Simulation summary

Crystal	System	Functional	Remark	Migration barrier of the Ta_Ru–V_Ru complex in the [2-1-10] direction [eV]	Migration barrier of the Ta_Ru–V_Ru complex in the [01-10] direction [eV]
Ta diffusion along the coincidence interface between Ru (0001) and the N-terminated (111) face of TiN	16:13 coincidence cell, rotation angle 13.9°, TiN strained by 0.3% and 0.3%	RPBE	the same calculation in r2SCAN missed its lab check; an idealized interface	2.52	2.52